crystal; system; method; remark; result
the reaction AlCpI2* → AlI2* + (Cp)* on Al-terminated NiAl(100); -; r²SCAN+rVV10//rev-vdW-DF2; "the same calculation in rev-vdW-DF2 missed its lab check; the top lies below the separated reactants or products"; Ea,app (from the gas-phase reactant) -3.49 eV
reaction ScCp2Cl* → ScCp2* + Cl* on Al/Sc-terminated Al3Sc(111) precovered with 6.9 CH3 per nm²; in-plane cell area 2.03 nm²; RPBE//rev-vdW-DF2; -; Ea,app (from the gas-phase reactant) 1.80 eV
the reaction RhCp(CO)2* → RhCp(CO)* + CO* on Rh(211) precovered with 1.7 (Cp) per nm²; 1.78 nm² cell; r²SCAN+rVV10//rev-vdW-DF2; "the same calculation in rev-vdW-DF2 missed its lab check on clean surfaces' barriers; the layer rearranges into a higher form than its reference, and a lower one may exist; the search may have missed a lower arrangement of the layer; the slab's lower magnetic state isn't used"; "Ea,app (from the gas-phase reactant) -4.56 eV; ΔETS relative to the clean surface (gas-phase reference for both) 0.64 eV"
the reaction CH3CH2I* → CH2CH2I* + H* on Ru(0001) precovered with 1.9 chd per nm²; 1.59 nm² cell, chd: 1,3-cyclohexadiene; optB88-vdW//rev-vdW-DF2; "the same calculation in rev-vdW-DF2 missed its lab check on clean surfaces' barriers; any barrier to entering the layer is left out; only an estimate, as no saddle converged; a reactant or product has no intact minimum; further bonds break past the saddle"; Ea,app (from the gas-phase reactant) -0.19 eV